TASK predicts that N on O's site with added F near the interface of amorphous SiO2 on amorphous InGaZnO4 (model 2) (3.5 Å into the amorphous InGaZnO4 from interface 1) (remark: one site in one model; the glass itself may hold the carrier; includes a wider rearrangement of the stack; an unsure charge correction; the same calculation in HSE06 missed its lab check) has an E(+4/+3) − EV, with EV of amorphous InGaZnO₄ of 0.55 eV.
HSE06 gives an O vacancy with added N near the interface of amorphous Al2O3 on amorphous InGaZnO4 (1.2 Å into the amorphous Al2O3 from interface 1) (remark: one site in one model; includes a wider rearrangement of the stack; an unsure charge correction; this method missed its lab check) an E(+4/+2) − EV, with EV of amorphous InGaZnO₄ of 1.26 eV.